Crystal, Space group, Functional, "Sizes of spin moments (with spin-orbit coupling, V) [μB]"
HfVAs, Pnma, DFT (r2SCAN), 0.70